Simulation summary

DFT (r2SCAN) predicts that Ga₂CdO₂ (C2/m) has a density of 6.01 g/cm³, an energy above competing phases of 81 meV/atom, a cohesive energy of 3.82 eV/atom and a states at Fermi level of 0.08 per eV per atom. G0W0@HSE06 with spin-orbit coupling predicts that SnPbBa (P3̄m1) (start: HSE06) has a margin of the class by G0W0 of 0.65 eV. HSEsol predicts that Na4HgS3 (Amm2) has a magnetic moment of 0.00 μB per atom. r²SCAN+rVV10 gives BiPdCo₂ (Pmc2₁) (remark: the magnetic order is undecided) a magnetic moment of 0.89 μB per atom. DFT (r2SCAN) gives Be₂MgH₆ (C2/c) a bulk modulus of 31 GPa. DFT (r2SCAN) gives Be₂Si (Fm3̄m) a density of 2.08 g/cm³, a cohesive energy of 3.84 eV/atom and a states at Fermi level of 0.121 per eV per atom. DFT (r2SCAN) gives HfAl₂CaO₆ (P4/mmm) a density of 5.07 g/cm³, an energy above competing phases of 293 meV/atom and a cohesive energy of 6.46 eV/atom. r²SCAN+rVV10 predicts that ScHf₃C₃N₉ (P2₁) has a volume of 13.1 Å³ per atom. DFT (r2SCAN) gives CaAs₂O₆ (P3̄1m) a bulk modulus of 133 GPa. DFT (r2SCAN) gives Ta (P6/mmm) (remark: the magnetic order is undecided) a magnetic moment of 0.03 μB per atom. r²SCAN+U gives Co₂BaO₃ (Cmc2₁) a formation energy of -1.79 eV per atom. r²SCAN+U predicts that VIrO₃ (P4/nmm) has a formation energy of -1.57 eV per atom.